Task: estimate the rev-vdW-DF2 result for CH on Si-terminated Mo3Si(110) with 11.1 C atoms per nm² preadsorbed (supercell area of 1.35 nm²) (remark: the surface itself rearranges; the layer rearranges into a lower form than its reference; an adsorbed state may be short-lived; may include a further rebuilding of the surface).
Answer: shortest C–Si bond length between adsorbate and surface 1.80 angstrom, shortest C–Mo bond length between adsorbate and surface 2.17 angstrom and C-H bond length of the adsorbed species 1.09 angstrom